DFT results

## CuAu-ordered GaAlAs2 (P-4m2), Ge on Ga's site, an ordered alloy
DD-RSH-CAM results
Ge–As nearest-neighbour bond length for charge +1: 2.45 angstrom
germanium displacement from the lattice site in the +1 charge state: 0.01 angstrom
Ge–As nearest-neighbour bond length for charge -1: 2.48 angstrom
germanium displacement from the lattice site in the -1 charge state: 1.42 angstrom